triclinic Fe₈CuBa₇As₁₆O₄₄ (space group P1, No. 1) was studied in r2SCAN+U, where its density equals 4.62 g/cm³ and its energy above competing phases equals 40 meV/atom.
cubic Mo₂ZnO₄ (space group F-43m, No. 216) (nonmagnetic calculation) was studied in r2SCAN, where its density equals 6.84 g/cm³ and its cohesive energy equals 5.21 eV/atom.
Pb2ZrO6 (space group Pbcn) was studied in r2SCAN, where its density equals 8.35 g/cm³, its energy above competing phases equals 24 meV/atom and its cohesive energy equals 5.02 eV/atom.
hexagonal SnFe₃Ge₂ (space group P6/mmm, No. 191) was studied in PBEsol, where its density equals 8.19 g/cm³ and its states at Fermi level equals 0.87 per eV per atom.
Within optB86b-vdW, orthorhombic dinitrogen oxide (space group Pnma, No. 62) is found to have a density of 1.56 g/cm³ and an energy above competing phases of 189 meV/atom. When N2O (solid, Pa-3) is measured, the density is 1.605 g/cm³ (78 K).
Within r2SCAN, BaCuGe (space group Pnma) is found to have a density of 5.60 g/cm³, an energy above competing phases of 62 meV/atom, a cohesive energy of 3.69 eV/atom and a states at Fermi level of 0.52 per eV per atom.
Within r2SCAN, tetragonal zinc germanium diphosphide (space group I-4, No. 82) is found to have a density of 4.17 g/cm³, an energy above competing phases of 7 meV/atom and a cohesive energy of 3.31 eV/atom. In experiments on ZnGeP2 (chalcopyrite, I-42d), the density is 4.175 g/cm³.
Within r2SCAN+rVV10, monoclinic barium disulfide (space group C2/c, No. 15) is found to have a density of 3.82 g/cm³ and a cohesive energy of 4.48 eV/atom. Measurements on it find a density of 3.84 g/cm³ (YbS2 type, single crystal, X-ray density, X-ray diffraction).
monoclinic magnesium fluoroborate (space group C2/m, No. 12) was studied in r2SCAN+rVV10, where its density equals 2.71 g/cm³, its energy above competing phases equals -45 meV/atom and its cohesive energy equals 5.27 eV/atom.
beta-NaVO3 (space group Pnma) was studied in r2SCAN, where its density equals 2.96 g/cm³, its energy above competing phases equals 10 meV/atom and its cohesive energy equals 5.35 eV/atom. As measured, it has a density of 2.92 g/cm³ (β, metamunirite, calculated from unit cell, X-ray).
hexagonal Co₂La (space group P6/mmm, No. 191) was studied in r2SCAN, where its density equals 7.19 g/cm³, its energy above competing phases equals 52 meV/atom, its cohesive energy equals 4.46 eV/atom and its states at Fermi level equals 0.28 per eV per atom.
trigonal ReBi₃BaNaKO₁₃ (space group P-3, No. 147) was studied in vdW-DF-cx, where its density equals 6.09 g/cm³ and its energy above competing phases equals 33 meV/atom.
cubic mercury difluoride (space group Fm-3m, No. 225) was studied in r2SCAN+rVV10, where its density equals 9.42 g/cm³, its energy above competing phases equals 8 meV/atom and its cohesive energy equals 2.49 eV/atom. In the lab, it shows a cohesive energy of 2.25 eV per atom (heats of formation).
Within r2SCAN+U, triclinic Fe₁₂VO₃₂P₇ (space group P1, No. 1) is found to have a density of 3.93 g/cm³ and an energy above competing phases of 8 meV/atom.
monoclinic Cd₁₂Hg₂Au₆Pd₅Rh₂ (space group C2/m, No. 12) was studied in r2SCAN, where its density equals 12.60 g/cm³, its energy above competing phases equals 22 meV/atom, its cohesive energy equals 2.71 eV/atom and its states at Fermi level equals 0.29 per eV per atom.
tetragonal PbTc₂Mo₇ (space group P4/nmm, No. 129) was studied in r2SCAN+rVV10, where its density equals 10.80 g/cm³, its energy above competing phases equals 54 meV/atom, its cohesive energy equals 5.79 eV/atom and its states at Fermi level equals 0.59 per eV per atom.